DFT results

compound	system	functional	remark	⁶⁷Zn quadrupolar coupling constant C_Q [MHz]	ηQ
amorphous gallium zinc oxide with an atomic Ga:Zn ratio of 1:5	Zn atom (bonded to 5 O; to 4 O without the defect; 3.35 Å from the defect) at an O vacancy (charge +2; the missing O was bonded to 4 Zn; nearest metals Zn at 1.6 Å, Zn at 1.9 Å, Zn at 2.2 Å, Zn at 2.5 Å and Zn at 3.1 Å)	DFT-r2SCAN	such values missed their lab check; a learned potential made the glass; includes a lasting rearrangement of the glass; the sign means little, as η is near 1	19.9	0.93